DFT results

Q: What does PBE+U give for Li2HgFeF7 (Imma)?
A: The net magnetic moment μ is 0.00 μ_B/atom.

Q: What does PBE give for Sr2MgIrO6 (Fm-3m) (-1.2% biaxial strain in the (001) plane) (remark: not the ground state)?
A: The net magnetic moment μ is 0.18 μ_B/atom.

Task: estimate the SCAN result for IrRuCo2 (P4/mmm).
Answer: net magnetic moment μ 0.86 μ_B/atom

Task: estimate the AM05 result for B20 MnSi (P213).
Answer: net magnetic moment μ 0.44 μ_B/atom
When it is measured, the saturation moment per atom is 0.2 μB (below Curie temperature).

Q: What does PBEsol give for NaLiFe2F6 (Amm2) (-1% uniaxial strain along [001])?
A: The net magnetic moment μ is 0.80 μ_B/atom.

Task: estimate the PBE+U result for MnCu2S3O9 (P-1).
Answer: net magnetic moment μ 0.27 μ_B/atom

Task: estimate the PBEsol result for Fe2CoPd (P4/mmm) (-4.5% biaxial strain in the (001) plane).
Answer: net magnetic moment μ 1.83 μ_B/atom

Task: estimate the vdW-DF-cx result for RuCoPtNi (Pmmm).
Answer: net magnetic moment μ 0.58 μ_B/atom

Task: estimate the PBE+U result for Gd3GaP3 (Pnma).
Answer: net magnetic moment μ 3.12 μ_B/atom

Task: estimate the revPBE result for CoPt3Cu2 (P3m1) (-1.5% biaxial strain in the (11-20) plane).
Answer: net magnetic moment μ 0.38 μ_B/atom

Q: What does PBE+D3(BJ) give for W2V2S5Se3 (P3m1)?
A: The net magnetic moment μ is 0.14 μ_B/atom.

Task: estimate the PBE result for Mn3Fe3Sn2 (P-6m2).
Answer: net magnetic moment μ 1.50 μ_B/atom

Task: estimate the PBE result for Ni2MnGa (Fm-3m).
Answer: net magnetic moment μ 1.02 μ_B/atom
In the lab, it shows a saturation moment per atom of 1.04 μB (L21, spontaneous magnetisation at 4.2 or 5 K).

Task: estimate the WC result for Nb3MoO8 (Cmmm).
Answer: net magnetic moment μ 0.19 μ_B/atom

Task: estimate the PBEsol result for MnGeSeTe (R3m) (remark: not the ground state).
Answer: net magnetic moment μ 1.20 μ_B/atom

Task: estimate the PBE result for MnFePt2 (P4/mmm) (remark: not the ground state).
Answer: net magnetic moment μ 1.90 μ_B/atom

Task: estimate the HSE06 result for HfTi2VS8 (Pmmm) (+2% biaxial strain in the (100) plane).
Answer: net magnetic moment μ 0.08 μ_B/atom

Task: estimate the PBEsol result for SrFe2P4O14 (P-1) (+1.5% biaxial strain in the (001) plane) (remark: not the ground state).
Answer: net magnetic moment μ 0.48 μ_B/atom

Task: estimate the LAK result for MnRuAs (P-62m) (+3% biaxial strain in the (0001) plane).
Answer: net magnetic moment μ 1.56 μ_B/atom
In experiments on unstrained MnRuAs (Fe2P type, P-62m), the saturation moment per atom is 1.3 μB.

Task: estimate the rev-vdW-DF2 result for MnNiSe2 (R3m) (on the lattice of MnNiTe2).
Answer: net magnetic moment μ 0.79 μ_B/atom

Q: What does r2SCAN+rVV10 give for spinel AlV2O4 (Fd-3m) (started as Fd-3m)?
A: The net magnetic moment μ is 0.71 μ_B/atom.

Task: estimate the PBE result for MnS (P6_3/mmc) (-0.8% uniaxial strain along [11-20]).
Answer: net magnetic moment μ 0.00 μ_B/atom

Q: What does r2SCAN give for Ta2Cr2TiC5 (I4/mmm)?
A: The net magnetic moment μ is 0.49 μ_B/atom.

Task: estimate the r2SCAN result for HfVO4 (Cmmm) (+0.75% uniaxial strain along [001]).
Answer: net magnetic moment μ 0.17 μ_B/atom